Simulation summary

Task: estimate the r2SCAN meta-GGA result for a nitrogen dopant on an oxygen site paired with a hafnium dopant on an aluminum site in θ-alumina (ground-state configuration in each charge state) (remark: not checked against measurements).
Answer: lowest eigenvalue of the elastic dipole tensor in charge state 0 (positive for lattice expansion) 13.9 eV, median of the three elastic dipole tensor eigenvalues for the defect with charge 0 (positive when the crystal tends to expand) 16.8 eV and largest principal value of the elastic dipole tensor in charge state 0 (positive for lattice expansion) 17.9 eV

Q: What does r2SCAN meta-GGA give for the tungsten interstitial in m-hafnium oxide (net magnetization 1 μB (q = +3), 0 μB (q = +2)) (remark: the host also self-traps holes; such energies were too low in their lab check)?
A: The vertical emission energy for radiative hole capture at charge state +2 is 1.58 eV and the Franck-Condon photoionization energy for hole release from charge +3 is 3.21 eV.

Task: estimate the LAK on r2SCAN geometries result for an O atom (bonded to 3 Ga; 3.77 Å from the defect) at interstitial H (charge -1; as a hydroxyl; nearest metals In at 2.5 Å, Ga at 2.6 Å, Ga at 2.6 Å, In at 3.0 Å and Ga at 3.2 Å) in amorphous In-Ga oxide (In:Ga = 1:5) (remark: such values missed their lab check; a learned potential made the glass; metals trap two of the electrons, and in HSE06 such forms are almost never as stable as charge +1).
Answer: ¹⁷O quadrupole coupling constant (C_Q) 6.59 MHz

Q: What does ωB97X-D3(BJ) give for the initial complex formed between SiH$_{2}$FN(CH$_{3}$)$_{2}$ and HF in the gas phase before protolytic cleavage to SiHF$_{2}$N(CH$_{3}$)$_{2}$ and H$_{2}$ (singlet spin state)?
A: The Si–H distance (bond broken in the reaction) is 1.48 Å, the Mayer bond order of the Si–H bond broken in the reaction is 0.95, the H–F distance (bond broken in the reaction) is 0.96 Å, the Mayer bond order of the H–F bond broken in the reaction is 0.89, the Si–F distance (bond formed in the reaction) is 3.46 Å and the silicon-fluorine bond order from Mayer analysis for the bond that the reaction forms is 0.03.

Task: estimate the PBEsol on r2SCAN+rVV10 geometries result for a shorted capacitor of polar (Pca21) HfO2 (111) between Ru(0001) electrodes (6 cation planes thick, hcp Ru strained to fit the film, abrupt single-domain model, polarization counted from cubic fluorite, with 1/2 O removed and 1/2 F added for each outermost cation at its top interface, polarized toward the top interface) (remark: not checked against measurements).
Answer: out-of-plane electric field E$_{film}$ (negative if opposed to the polarization P) 0.7 MV/cm

Q: What does r2SCAN+rVV10 give for bare NiAl(110) following nitrogen adsorption, 4.3 × 10¹⁴ cm⁻² N added (lateral cell area of 0.92 nm²) (remark: a rebuilt layer, which a real surface needn't reach; from a provisional projection)?
A: The average ICOHP of the intact Al–Ni back bonds before surface modification (lifted surface Al bonded to 2 added N) is -1.43 eV and the mean ICOHP of unbroken Al–Ni backbonds after surface modification (lifted surface Al bound to 2 added N) is -1.66 eV.

Q: What does HSE06 ΔSCF on r2SCAN geometries give for an In atom (neighbours O at 2.01, 2.06, 2.08, 2.16 and 2.58 Å; nearest metal Zn at 2.79 Å) in amorphous In-Ga-Zn-O (In:Ga:Zn = 2:3:1) (defect-free quenched configuration #8) (remark: not checked against measurements; a learned potential made the glass)?
A: The ΔBE(In 3d) relative to the In mean in the defect-free film is -0.07 eV.

Task: estimate the LC-ωPBE-D3(BJ)/SMD//B3LYP-D4 result for the splitting of the Ge-Ge bond by aqueous F⁻ in the GeH$_{2}$(GeH$_{3}$)-GeH$_{3}$ cluster representing germanium (extra explicit H2O: 4, etchant: 1 mol/L, pathway: direct, no adduct) (remark: this method missed its lab check; no saddle was found, so a constrained structure stands in for it).
Answer: Gibbs free energy of the first transition state (Ge-F bond formation and Ge-Ge bond cleavage) relative to the separated reactants at 25 °C 157.6 kJ/mol and ΔG‡(TS2) with respect to the separated reactants for Ge–O bond formation at 25 °C 155.3 kJ/mol

Q: What does optB86b-vdW on r2SCAN geometries give for indium diffusion by exchange with a vacancy in trinickel silicide (space group Pm-3m, cubic) (starting from In_Ni + V_Ni, lowest-energy pair with In moved to the Si site) (remark: not checked against measurements; the host rearranges differently round the pair and the lone vacancy)?
A: The E$_{b}$(solute–vacancy), with E$_{b}$ > 0 for attraction is 0.56 eV.

Q: What does a mean-field microkinetic model on optB88-vdW//rev-vdW-DF2 (worse than guessing on published processes) give for AB-type thermal TiSi$_{2}$ ALD with TiBr$_{4}$ (A) and SiH$_{3}$N(CH$_{3}$)$_{2}$ (B) on Si-terminated C49-TiSi$_{2}$(021) (lattice constants a < c < b) (doses: 10 Pa for 2 s then 100 Pa for 10 s, with 5 s purges) (remark: this model missed its lab check; some by-products' volatility is assumed; no growth of TiSi2, with solid C favoured; that may be false, as this functional puts deposition too far uphill)?
A: The net number of Si atoms deposited per unit area per cycle at 100 °C is 0.00 atoms/nm², the net number of Ti atoms deposited per unit area per cycle at 100 °C is 0.00 atoms/nm², the net number of Si atoms deposited per unit area per cycle at 200 °C is 0.00 atoms/nm², the net number of Ti atoms deposited per unit area per cycle at 200 °C is 0.00 atoms/nm², the net number of Si atoms deposited per unit area per cycle at 300 °C is 0.10 atoms/nm² and the net number of Ti atoms deposited per unit area per cycle at 300 °C is 0.050 atoms/nm².

Q: What does RPBE//rev-vdW-DF2 give for H$_{2}$ adsorbate on the Si-terminated (011) surface of IrSi (axis setting b < a < c) precovered with 8.9 Cl atoms per nm² (simulation cell of 1.57 nm² in the surface plane) (remark: the same calculation in rev-vdW-DF2 missed its lab check on clean surfaces)?
A: The E$_{ads}$ (negative if bound) is 0.22 eV.

Task: estimate the TASK on r2SCAN geometries result for CdTe (space group F-43m) doped with 9.0×10²⁰ cm⁻³ P occupying 6.25% of the Te sublattice (periodic impurity array (q = 0), undoped r2SCAN+rVV10 latt. params., w/o SOC) (remark: not checked against measurements).
Answer: impurity scattering potential for holes (rms matrix element times cell volume) at q = 0.68 Å⁻¹ and 0.19 eV from the valence band edge 67 eV Å³

Task: estimate the r2SCAN ΔSCF on r2SCAN+rVV10 geometries result for a Fe atom (in CHFeO2; bonded to 2 O, and to 2 O of the surface) of the adsorbed product of the step O-Fe(C5H5)* + HCOOH → O-Fe(O2CH)* + CpH (earlier: FeCp2 binds at O-H and loses Cp as CpH) on α-cristobalite SiO$_{2}$(101) with 4.9 Q³ silanols/nm² (at a coverage of 0.61/nm²) (remark: not checked against measurements; the product may have lower forms; less sure, as electrons probably drifted into a level that the hole pulls down; about the mean of a spin-split line; functionals disagree widely; less sure for a transition metal in a compound).
Answer: core-level Fe 2p3/2 binding-energy shift (relative to Fe bonded to 10 C in gaseous FeCp2) 2.60 eV and final-state (screening) part of the Fe 2p3/2 shift (relative to Fe bonded to 10 C in gaseous FeCp2) 1.11 eV

Task: estimate the DFT-LDA result for a pair of identically oriented GaSe monolayers stacked as AbbA BccB (under +4% biaxial strain, stacking listed bottom to top, anions in uppercase) (remark: not checked against measurements).
Answer: perpendicular distance between facing atomic planes of neighbouring layers 2.991 Å, ΔV (top vacuum − bottom vacuum) -18.3 mV, interlayer shear mode frequency in the rigid-layer approximation 16.0 1/cm, layer-breathing phonon frequency with the layers treated as rigid 26.6 1/cm and difference in mean electrostatic potential at the atomic sites (upper layer minus lower) -22.3 mV

Q: What does PBEsol on r2SCAN+rVV10 geometries give for perovskite BaTiO3 with 4 Na for Ba and 4 Ta for Ti in 8 formula units (one quasi-random cell, stress-free, space group Cc, pseudocubic axes a ≤ b ≤ c) (remark: this method missed its lab check)?
A: The aa component of the electronic dielectric tensor is 5.59, the bb component of the electronic dielectric tensor is 5.48 and the high-frequency dielectric constant along c is 5.48.

Q: What does r2SCAN+rVV10//rev-vdW-DF2 give for the reaction Hacac* → acac* + H* on Al/Cu-terminated θ-CuAl2(101) (Hacac: acetylacetone (enol), acac: acetylacetonate) (remark: the same calculation in rev-vdW-DF2 missed its lab check)?
A: The reaction barrier measured from the adsorbed reactant is 0.37 eV and the apparent activation energy relative to the gas-phase reactant is -1.05 eV.

Q: What does r2SCAN on HSE06 geometries give for a gallium dopant on a germanium site paired with an aluminum dopant on a germanium site in argutite (germanium dioxide) (charge -1, spin 1/2, about Cs symmetry, nucleus: O with 2 Ge at 1.86 to 1.87 Å and 1 Al at 1.88 Å, 2.67 Å from the atom with the most spin, mean of 2 alike)?
A: The ¹⁷O quadrupolar coupling constant C$_{Q}$ is 5.85 MHz and the spin-up minus spin-down electron count in the atom's Voronoi cell is 0.037 electrons.

Q: What does HISS give for Ni on Ti's site in anatase TiO2 (space group I41/amd) (net spin 2 μB at charge +2 and 1 μB at charge +1) (remark: the same atoms are lower as another defect; such values missed their lab check)?
A: The E$_{rel}$ (q = +2, from the q = +1 geometry) is 1.40 eV, the S (q = +2, from the q = +1 geometry) is 34, the ħΩ (charge +2, +2/+1 configuration coordinate) is 37 meV, the E$_{rel}$ (q = +1, from the q = +2 geometry) is 1.36 eV, the S (q = +1, from the q = +2 geometry) is 27 and the ħΩ (charge +1, +2/+1 configuration coordinate) is 46 meV.

Task: estimate the r2SCAN meta-GGA result for interstitial Ru in HfSiO4 (space group I41/amd) (in the lowest form on its migration path) (remark: not checked against measurements).
Answer: defect relaxation volume in charge state +2 at E$_{F}$ = E$_{VBM}$ 9.6 Å^3 and relaxation volume in charge state +2 with the Fermi level at the conduction band minimum 17.6 Å^3

Q: What does PBE0-D3(BJ)/SMD//B3LYP-D4 give for the aqueous cleavage of the Si-O bond of Si(OH)3-OH by HF2⁻ with NH4⁺ (3 further explicit waters, etchant at 1 mol/L, its parts already together, associative path) (remark: this method missed its lab check)?
A: The relative free energy ΔG of the adduct IM1 at 25 °C (separated reactants taken as zero) is 30.9 kJ/mol.

Task: estimate the r2SCAN+rVV10 result for a top Hf atom (originally bonded to 6 F) carrying 3 NMe2 (the surface has 3 F fewer) on (-111) surface of HfF$_{4}$ (lateral cell area of 1.78 nm²) (remark: a state may be metastable).
Answer: atoms-in-molecules (AIM) Bader charge of Hf 2.59 e, sum of the Bader charges of the ligands -1.53 e, displacement of the Hf atom away from the surface 0.10 Å, minimum Hf-surface bond length 2.18 Å and remaining surface coordination of the Hf atom, ligands excluded 3

Task: estimate the rev-vdW-DF2 result for the band of the O-H stretch of OH bonded to Ga and In (mixed with the O-H stretch of OH bonded to two Zn; one mode per cell) at the reacting site after the step O-H* + O-SiH3* → (O)2SiH2* + H2 (earlier: SiH3(NiPr2) binds at O-H and loses NiPr2 as HNiPr2) on amorphous InGaZnO4 with 6.9 OH per nm² (1.2 nm² cell) (remark: not checked against measurements; one small patch, and a learned potential made the glass; the product may have lower forms).
Answer: IR intensity per cell with the field normal to the surface 2.9 km/mol

Q: What does DFT (PBEsol) give for Hf$_{0.75}$Zr$_{0.25}$O$_{2}$ in the tetragonal P42/nmc structure with Sc replacing 12.5% of the cations, charge-balanced by vacancies on 3.12% of the O sites (σ = 0, single SQS configuration, Hf$_{21}$Zr$_{7}$Sc$_{4}$O$_{62}$) (remark: the same calculation in r2SCAN+rVV10 missed its lab check)?
A: The relative energy with respect to the ferroelectric Pca2_1 phase is 10.9 meV per formula unit.

Task: estimate the HSE06 on r2SCAN geometries result for an In atom (neighbours O at 2.06, 2.09, 2.15 and 2.19 Å; H at 1.84 Å; nearest metal Zn at 3.15 Å; 1.84 Å from the defect) at an O vacancy holding two H (charge 0; as two H on metals; the missing O was bonded to 2 In and 2 Zn; nearest metals In at 2.1 Å, Zn at 2.3 Å, In at 2.4 Å, Zn at 2.6 Å and Zn at 3.7 Å) in amorphous In-Ga-Zn-O (In:Ga:Zn = 5:1:3) (remark: such values missed their lab check, which had only other elements; a learned potential made the glass).
Answer: ¹¹⁵In NQCC (C_Q) -219 MHz and asymmetry parameter of the nuclear quadrupole interaction 0.62